When the Ag_Ge defect in rutile germanium oxide (P4₂/mnm) is calculated with DFT-r2SCAN (remark: this charge state isn't settled), the distance between Ag and its nearest neighbor O in the -2 charge state is 2.06 Å and the Ag displacement from the ideal lattice site, charge state -2 is 0.00 Å.